Calculated properties

## Zn3Mg2O5 (Imm2, orthorhombic)
GGA-PBEsol results
volume: 11.9 Å³/atom

## zinc-blende SiGe
r²SCAN results
volume: 21.3 Å³/atom